First-principles data

r2SCAN molecular dynamics predicts that the recoil ejection of HfCl from the surface of reconstructed clean m-HfO2(001) surface, subsequently with O exchanged for 2 Cl (5.7 per nm²) (kick along the outward normal to the group HfCl as a whole, which has 2 Hf-O and 3 Hf-Cl bonds to the surface and whose Hf lies 2.26 Å below the highest atom, 1.06 nm² cell at 0 K) (remark: not checked against measurements; may be off, as the trajectory didn't conserve energy well) has an estimated outward kinetic energy Ek retained by HfCl2O after ejection by a recoil of 10.42 eV of 0.06 eV.